gas-phase reaction BH3(PMe3) → BH3 + PMe3 / a collision-limit estimate on ωB97M(2)//PBE0-D3(BJ) (remark: not checked against measurements) / log10 of the upper limit to the high-pressure-limit rate constant (s⁻¹) at 200 °C: -0.3 / log10 of the upper limit to the high-pressure-limit rate constant (s⁻¹) at 300 °C: 2.7 / log10 of the upper limit to the high-pressure-limit rate constant (s⁻¹) at 400 °C: 4.9
gas-phase dissociative ionization e⁻ + SiH(OMe)2 → Si(OMe)2⁺ + H + 2 e⁻ / r2SCAN-D4//ωB97X-D3(BJ) (remark: not checked against measurements) / 0 K thermochemical threshold energy: 10.19 eV
pristine W(110), tricarbonyl(trimethylenemethane)ruthenium adsorbed on a full inhibitor layer of aniline (bound by aniline → C6H6N* + ½ H2; 2.0 per nm²), less one molecule per cell,, 1.48 nm² periodic slab model / r2SCAN+rVV10 (remark: the adsorbed molecule has taken so much charge that it has all but reacted) / d<sub>min</sub>(Ru_molecule–W_surface): 2.75 Å / d<sub>min</sub>(C_molecule–W_surface): 2.10 Å / Δz of the precursor's Ru from the undisturbed layer's top heavy atom, positive above it: -0.2 Å / total Bader charge of the adsorbed molecule: -3.14 e
bare Pt(111), MoO2Cl2 adsorbed on a full inhibitor layer of aniline (bound by aniline → aniline*; 1.8 per nm²), 1.67 nm² cell / transition-state theory on rev-vdW-DF2//r2SCAN+rVV10 (remark: not checked against measurements; with estimated vibrations) / Arrhenius activation energy for molecular desorption (400 °C): 1.03 eV / log10 k<sub>des</sub> (k<sub>des</sub> in s⁻¹) for desorption of the intact molecule at 250 °C: 7.4 / log10 k<sub>des</sub> (k<sub>des</sub> in s⁻¹) for desorption of the intact molecule at 400 °C: 9.7 / log10 k<sub>des</sub> (k<sub>des</sub> in s⁻¹) for desorption of the intact molecule at 550 °C: 11.1
Ta(HBr)(NH)Br<sub>3</sub>* on the N-terminated ε-TaN(10-11) surface / rev-vdW-DF2 / d(Ta–N) in the adsorbate: 2.02 Å / d(N–H) in the adsorbate: 1.03 Å
hydrolysis of the Si–O bond in the SiO<sub>2</sub> cluster model Si(OH)<sub>3</sub>-OSi(OH)<sub>3</sub> by H2O in aqueous solution, no further explicit waters, etchant at 1 mol/L, associative path / r2SCAN-D4/SMD//B3LYP-D4 (remark: this method missed its lab check; the change with temperature is unreliable) / decadic logarithm of the Eyring–Polanyi rate per bond in s⁻¹ at 80 °C in neat water: -7.1 / decadic logarithm of the Eyring–Polanyi rate per bond in s⁻¹ at 160 °C in neat water: -4.4
the gas-phase ligand exchange SiCl(CH3)3 + BH3 → SiH(CH3)3 + BH2Cl / ωB97M-V//ωB97X-D3(BJ) (remark: not checked against measurements) / 298 K activation enthalpy for the singlet channel measured from the separated-reactant asymptote: 48.4 kJ/mol
gas-phase dissociation GeCl4(py) → GeCl4 + pyridine, py: pyridine / PBE0-D3(BJ)//ωB97X-D3(BJ) (remark: not checked against measurements) / bond dissociation energy (BDE) at 0 K: 0.17 eV
elementary step CCHCC* + * → CHC* + C2* on Ir(211) / non-spin-polarized r2SCAN+rVV10//rev-vdW-DF2 in VASP (remark: the same calculation in rev-vdW-DF2 missed its lab check; these minima needn't be the lowest) / E<sub>a</sub> (forward, from the last local minimum before the TS): 0.589 eV / reverse activation barrier from the local minimum immediately after the transition state: 0.826 eV
Zn segregated at the Σ7 (321)[-111] symmetric tilt grain boundary in fcc Cu, solute replacing Cu at 1.1 Å from the GB plane, coverage of 1 atom per 0.96 nm² / r²SCAN (remark: this method missed its lab check) / solute binding energy relative to a substitutional site in bulk Cu, negative if bound: -0.08 eV
fluorinated monoclinic ZrO2(-111), with 18.0 F per nm², reaction Zr* + 4 F* + THF(g) → Zr vacancy + ZrF4(THF)(g) at a top Zr atom (originally bonded to already come out onto the surface, 6.4 Å from its site, and has 6 F), in a rebuilt form of the surface, 1.33 nm² cell / RPBE//r2SCAN+rVV10 (remark: not checked against measurements; the surface has many rebuilt forms, and lower ones may exist; the surface is metastable, as it has a lower form) / ΔE<sub>overall</sub> per atom removed: 0.42 eV
ZnO, Sn-vacancy pair (Sn<sub>Zn</sub>–V<sub>Zn</sub>), charge +1, spin 1/2, about C1 symmetry, nucleus: Sn with 5 O at 1.92 to 2.28 Å, part of the defect, 4.41 Å from the atom with the most spin / r2SCAN on HSE06 geometries (remark: the isotropic part lacks core polarization) / isotropic component of the tin-119 hyperfine tensor: 6.46 MHz / axial hyperfine parameter b(¹¹⁹Sn) in A∥ = a + 2b: -0.21 MHz
gas-phase dissociation AlCl3(py)⁺ → AlCl3⁺ + pyridine, py: pyridine / ωB97M-V//ωB97X-D3(BJ) (remark: not checked against measurements) / ΔE<sub>diss</sub>(0 K): 3.35 eV
CH<sub>2</sub>CO(ads) → CHCO(ads) + H(ads) on the Ru(10-15) surface / rev-vdW-DF2 (remark: not checked against measurements) / surface reaction energy ΔE, each adsorbate in its own cell: -0.35 eV
SiMe3Cl adsorbed on bare rutile TiO2(110), coverage 0.87 per nm², reacted: split into SiC3H9 (on O) and Cl (on Ti), 1 Si-Cl bond opened / HSE06-D3//r2SCAN+rVV10 (remark: not checked against measurements; depends on the slab's thickness; other products may be lower) / reactive adsorption energy relative to the gas-phase molecule (negative = exothermic): -1.97 eV
gas-phase dissociative electron attachment e⁻ + SiH(OEt)2 → SiH(OEt)⁻ + OEt / PBE0-D3(BJ)//ωB97X-D3(BJ) (remark: not checked against measurements; a structure keeps a stray imaginary mode) / 0 K thermochemical threshold energy: 2.77 eV